Compound, System, Functional, Remark, log10 of the uptake selectivity for Ru(0001) over SiOCH (ratio of rates) at 150 °C
"Ru(0001) (bare) versus SiOCH, represented by methylated amorphous SiO2 with 2.8 Si–CH3 and 1.4 OH per nm²", "initial uptake of tricarbonyl(2,3-dimethylbutadiene)ruthenium after the inhibitor aniline (100 Pa; a full layer wherever it stays), precursor partial pressure 10 Pa", transition-state theory on optB88-vdW//r2SCAN+rVV10 (no better than guessing on published processes), "r2SCAN+rVV10 missed its lab check on sticking probabilities; first steps on ideal surfaces, not a film's selectivity; one patch of a glass that a learned potential made; the slab may have a lower form; this approach missed its lab check on selectivity; uptake on Ru(0001) may be too high; uptake on SiOCH is rough", 10.5